DFT results

Within r2SCAN, a Zn atom (neighbours O at 1.93, 1.99, 2.02 and 2.14 Å; nearest metal Zn at 2.71 Å; 3.87 Å from the defect) at an O vacancy holding one H (charge 0; as H on metal; the missing O was bonded to 2 In and 1 Ga; nearest metals Ga at 1.7 Å, In at 2.6 Å, Ga at 2.9 Å, Zn at 3.2 Å and Ga at 3.5 Å) in low-density amorphous InGaZnO4 (5.53 g/cm³) (remark: not checked against measurements; a learned potential made the glass; it may ionize in a larger cell; the isotropic part lacks core polarization; this form is never the stable one in HSE06) is found to have a ⁶⁷Zn Fermi contact coupling constant of 24.2 MHz, a principal value of A(⁶⁷Zn) with the smallest magnitude of 23.0 MHz, a zinc-67 principal hyperfine parameter A of intermediate magnitude of 24.0 MHz and a zinc-67 principal hyperfine parameter A of largest magnitude of 25.5 MHz.